Calculated properties

Within derived from HSE06, and from the study of self-trapping (r2SCAN+rVV10, with the carrier's self-interaction removed), FHSeSi (space group Pm) is found to have a theoretical band-gap energy reduced by the depth of the small hole polaron level of 3.53 eV. Mg2O4Sn (space group P4122) was studied in derived from HSE06, and from the study of self-trapping (r2SCAN+rVV10, with the carrier's self-interaction removed), where its theoretical band-gap energy reduced by the depth of the small hole polaron level equals 2.81 eV. Within derived from HSE06, and from the study of self-trapping (r2SCAN, with the carrier's self-interaction removed), B7Nb4O24Rb4Sb (space group P1) is found to have a theoretical band-gap energy reduced by the depth of the small hole polaron level of 2.14 eV. CdF35K17Mg9O (space group I4mm) was studied in derived from HSE06, and from the study of self-trapping (r2SCAN+rVV10, with the carrier's self-interaction removed), where its theoretical band-gap energy reduced by the depth of the small hole polaron level equals 1.45 eV. Br4GeRb2 (space group Pnma) was studied in derived from HSE06, and from the study of self-trapping (r2SCAN, with the carrier's self-interaction removed), where its theoretical band-gap energy reduced by the depth of the small hole polaron level equals 1.91 eV. Within derived from HSE06, and from the study of self-trapping (r2SCAN+rVV10, with the carrier's self-interaction removed), Cs4S11Ta2 (space group Pca21) is found to have a theoretical band-gap energy reduced by the depth of the small hole polaron level of 1.99 eV. Hg2O7Te2 (space group C2/c) was studied in derived from HSE06, and from the study of self-trapping (r2SCAN, with the carrier's self-interaction removed), where its theoretical band-gap energy reduced by the depth of the small hole polaron level equals 2.17 eV. O2Rb2 (space group Immm) was studied in derived from HSE06, and from the study of self-trapping (r2SCAN, with the carrier's self-interaction removed), where its theoretical band-gap energy reduced by the depth of the small hole polaron level equals 1.70 eV. K2SSe2Sn (space group C2/m) was studied in derived from HSE06, and from the study of self-trapping (r2SCAN+rVV10, with the carrier's self-interaction removed), where its theoretical band-gap energy reduced by the depth of the small hole polaron level equals 1.16 eV. CsO3V (space group Pbcm) was studied in derived from HSE06, and from the study of self-trapping (r2SCAN+rVV10, with the carrier's self-interaction removed), where its theoretical band-gap energy reduced by the depth of the small hole polaron level equals 3.22 eV. FO3Tc (space group P21/c) was studied in derived from HSE06, and from the study of self-trapping (r2SCAN+rVV10, with the carrier's self-interaction removed), where its theoretical band-gap energy reduced by the depth of the small hole polaron level equals 2.41 eV. Within derived from HSE06, and from the study of self-trapping (r2SCAN+rVV10, with the carrier's self-interaction removed), Ca5O13V3 (space group P-6) is found to have a theoretical band-gap energy reduced by the depth of the small hole polaron level of 1.68 eV. Within derived from HSE06, and from the study of self-trapping (r2SCAN, with the carrier's self-interaction removed), Ca6O26P6Sr4 (space group P-1) is found to have a theoretical band-gap energy reduced by the depth of the small hole polaron level of 1.76 eV. Ca10O26P6 (space group P1) was studied in derived from HSE06, and from the study of self-trapping (r2SCAN, with the carrier's self-interaction removed), where its theoretical band-gap energy reduced by the depth of the small hole polaron level equals 1.58 eV. Within derived from HSE06, and from the study of self-trapping (r2SCAN, with the carrier's self-interaction removed), paratellurite (O2Te) is found to have a theoretical band-gap energy reduced by the depth of the small hole polaron level of 3.21 eV. Within derived from HSE06, and from the study of self-trapping (r2SCAN+rVV10, with the carrier's self-interaction removed), elpasolite BiBr6Cs2Na is found to have a theoretical band-gap energy reduced by the depth of the small hole polaron level of 1.83 eV. Cl4Cs2Ge (space group Fmm2) was studied in derived from HSE06, and from the study of self-trapping (r2SCAN+rVV10, with the carrier's self-interaction removed), where its theoretical band-gap energy reduced by the depth of the small hole polaron level equals 1.63 eV.